First-principles data

Compound; Symmetry; Case; Functional; Remark; Result
Ru3WTi4; P4/mmm, No. 123; (110) face, slab thickness = 4.3 Å; r²SCAN; -; surface energy 2.55 J/m2
In6TeSeF14; Cm; -; r2SCAN+D3(BJ); -; mean electron mass 0.55 m_e
Zn2MnN3; Cmc21, No. 36; -; r²SCAN; not the ground state; largest spin moment on one atom 1.768 μB
TaSi2; P3112, No. 151; Ti at the Si position (Ti_Si), site fraction 1/18; r²SCAN; -; substitution energy 0.82 eV